Crystal	Space group	Theory	Remark	Result
AlZn3Sr	I4mm	DFT (r2SCAN)	metallic, and in good metals electrons carry most of the heat	ratio of bulk modulus to shear modulus 2.03; longitudinal elastic wave velocity (vl) 4.29 km/s; vt 2.34 km/s; mean acoustic wave velocity 2.61 km/s; Debye temperature TD 284 K; κph,min 0.67 W/m-K
Zn15Ir2Y2	R-3m	DFT (r2SCAN)	-	mean atoms-in-molecules (AIM) charge on Y 1.69 e; mean atoms-in-molecules (AIM) charge on Ir -1.10 e; mean atoms-in-molecules (AIM) charge on Zn -0.08 e
C30H32N6NiO4P2S4	P-1	r²SCAN+rVV10	-	stiffness coefficient c44 7.7 GPa; stiffness coefficient c55 5.5 GPa; stiffness coefficient c66 1.4 GPa; stiffness coefficient c14 -2.5 GPa; stiffness coefficient c15 3.1 GPa; stiffness coefficient c16 -0.1 GPa
FeGeOS	P212121	hybrid DFT (HSE06)	-	calculated minimum direct band gap 2.36 eV